MgAuZn2Se4 [#121], +2.4% (001) biaxial strain, out-of-plane dimension fixed
functional: HSE06
density of states within about 0.2 eV of the Fermi energy: 0.577 states/eV per atom
total energy per atom referenced to zero strain: 9.709 meV per atom
average in-plane normal stress (+ tensile, − compressive): 2.468 GPa

karrooite (MgTi2O5)
functional: HSE06
theoretical E_gap: 4.54 eV
expt.: band gap = 3.6 eV (298 K)